Calculations on an O atom (neighbours Ga at 1.86 Å (which has 4 O), Ga at 1.90 Å (4 O), In at 2.14 Å (6 O)) in a-InGaO (In:Ga = 3:1) (pristine structure from quench run 1, 1 eV line broadening, absolute energy scale set by the measured peak of ZnO) with LAK with a full core hole on r²SCAN geometries (remark: not checked against measurements; a learned potential made the glass) yield an O K-edge absorption cross section at the 1st of 3 peaks of 1.24 Mb, an oxygen K-edge photoabsorption cross section at peak 2 of 3 of 0.72 Mb and an oxygen K-edge X-ray absorption cross section at peak 3 of 3 of 0.32 Mb.

With DFT (r2SCAN), we obtain for an In atom (bonded to 5 O; 3.10 Å from the defect) at interstitial H (charge -1; as H on metal; nearest metals Ga at 1.6 Å, In at 2.9 Å, Zn at 2.9 Å, In at 3.1 Å and Zn at 3.1 Å) in a-InGaZnO₄ at a low density of 4.75 g/cm³ (remark: such values missed their lab check, which had only other elements; a learned potential made the glass; the structure isn't a minimum in HSE06; usually not the lowest form at this charge; includes a lasting rearrangement of the glass) an indium-115 quadrupolar coupling C_Q of 205 MHz and an electric field gradient asymmetry parameter of 0.67.

With rev-vdW-DF2//r²SCAN+rVV10, we obtain for atomic O adsorbed on Si0.5Ge0.5(100), with OH on each dimer's Si and H on its Ge, on alternate sides of the row (adsorbate density 0.82 nm^-2) (remark: not checked against measurements; one random arrangement of the alloy; a bond of the surface opens) a ΔE_ads (negative means binding) of -6.78 eV and an adsorption energy relative to ½ O₂ of -3.70 eV.

Calculations on an O atom (neighbours Zn at 1.96 Å (which has 4 O), In at 2.08 Å (5 O), In at 2.09 Å (6 O); 3.01 Å from the defect) at an O vacancy (charge 0; the missing O was bonded to 1 In and 2 Ga; nearest metals Ga at 1.6 Å, Ga at 1.6 Å, In at 2.7 Å, Ga at 3.2 Å and Zn at 3.3 Å) in a-In–Ga–Zn–O with cation ratio In:Ga:Zn = 2:1:2 with HSE06 on r²SCAN geometries (remark: such values missed their lab check; a learned potential made the glass) yield a ¹⁷O quadrupolar coupling constant C_Q of 5.23 MHz and an electric field gradient asymmetry parameter of 0.38.

With r²SCAN+rVV10, we obtain for the initially bare bixbyite In₂O₃(111) surface at an adsorbed HBr coverage of 6.8 nm⁻² (1.78 nm² supercell) (remark: a rebuilt layer, which a real surface needn't reach; from a provisional projection) a mean ICOHP for H-O pairs where the added H binds to 1 O of -9.00 eV and a mean ICOBI per H–O bond, added H with 1 O neighbors of 0.74.

With DFT (r2SCAN), we obtain for boron replacing carbon at the Frank partial dislocation bordering an inserted extra plane in C (Fd-3m, cubic) (Burgers vector 1/3⟨111⟩, line along ⟨110⟩, fault plane (111), core structure: 5/7 ring, with every atom fourfold, one defect per 10.1 Å of line) a nearest-neighbour distance of B in the bulk, charge state -1 of 1.58 angstrom and a Löwdin charge of B in the bulk, charge state -1 of -0.03 e.

With ωB97M-V//ωB97X-D3(BJ), we obtain for the gas-phase dissociation RuOCl4⁻ → RuOCl3⁻ + Cl (remark: not checked against measurements; unsure, as CCSD(T) disagrees) a 0 K dissociation energy of 2.02 eV.

Calculations on the gas-phase dissociative electron attachment e⁻ + Te(NMe2)(OH) → Te(OH)⁻ + NMe2 with ωB97M-V//ωB97X-D3(BJ) (remark: not checked against measurements) yield a thermodynamic threshold energy at 0 K of 0.16 eV.

With RPBE//rev-vdW-DF2, we obtain for the reaction Ru(dmbd)(CO)2* → Ru(CO)2* + dmbd* on Ru(0001) (dmbd: 2,3-dimethylbutadiene) (remark: an earlier saddle may be higher; only an estimate, as no saddle converged) an energy barrier for the surface reaction from the adsorbed initial state of 1.39 eV.

Calculations on the gas-phase reaction GeCl3(OH) → GeCl2(OH) + Cl with a collision-limit estimate on PBE0-D3(BJ) (remark: not checked against measurements) yield a log10 of the upper limit to the high-pressure-limit rate constant (s⁻¹) at 200 °C of -23.7, a log10 of the upper limit to the high-pressure-limit rate constant (s⁻¹) at 300 °C of -16.5 and a log10 of the upper limit to the high-pressure-limit rate constant (s⁻¹) at 400 °C of -11.5.

With ωB97M(2)//PBE0-D3(BJ), we obtain for the gas-phase reaction SiH3(nBu) → SiH3 + nBu a reaction enthalpy for bond cleavage at 298 K of 362.1 kJ/mol.

With HSE06 + transition-state theory with a kT/h prefactor, we obtain for an O vacancy near the interface of amorphous Al₂O₃ on the (001) surface of bixbyite In₂O₃ (1.2 Å into the amorphous Al2O3 from interface 1, total charge 0, reaction: the O vacancy + H2 → 2 H on its cations) (remark: one path at one site in one model; an end point may not be fully relaxed; more than one step, with one saddle converged; not checked against measurements) a log10 of the ZPE-corrected reverse rate constant in s⁻¹ at 125 °C of -1.2 and a log10 of the ZPE-corrected reverse rate constant in s⁻¹ at 400 °C of 4.8.

With DFT (r2SCAN), we obtain for Ge (Fd-3m) with Sb on 1.85% of the Ge sites (8.1×10²⁰ cm⁻³) (periodic array of neutral dopants, at the undoped r2SCAN lattice) (remark: rough, as the carriers share unlike valleys) a mean linear strain ε_lin if the fixed-cell constraint were released of 0.481 % and a fractional lattice constant change divided by dopant number density of 5.94 Å³.

Calculations on Sc substituting for Ta at the unstable stacking fault for 1/2[1-11] slip on (110) in Ta (Im-3m, cubic) with DFT (r2SCAN) (remark: not checked against measurements) yield a segregation energy at the site closest to the fault plane (negative = bound) of -0.296 eV and a Δγ per 1% of sites (dilute random solution estimate) of -12.8 mJ/m².

With a collision-limit estimate on ωB97M-V//PBE0-D3(BJ), we obtain for the gas-phase reaction Rh(thd)(CO)2 → Rh(thd)(CO) + CO (thd: 2,2,6,6-tetramethyl-3,5-heptanedionato) (remark: not checked against measurements) a log10 of the upper limit to the high-pressure-limit rate constant (s⁻¹) at 200 °C of -3.5, a log10 of the upper limit to the high-pressure-limit rate constant (s⁻¹) at 300 °C of 0.3 and a log10 of the upper limit to the high-pressure-limit rate constant (s⁻¹) at 400 °C of 3.0.

Calculations on N_O in amorphous In-Ga-Zn-O (In:Ga:Zn = 2:3:1) (O site with bonds to Ga (1.85, 2.02 Å) and In (2.09 Å) before defect formation, εF at the CBM, μ = ½E(N₂) and ½E(O₂)) with HSE06 (relaxed in HSE06) (remark: a learned potential made the glass; not checked against measurements, and a related check on crystals missed; one site in one model) yield a defect formation energy E^f[X^q] for q = +1 of 5.02 eV and a defect formation energy E^f[X^q] for q = 0 of 4.58 eV.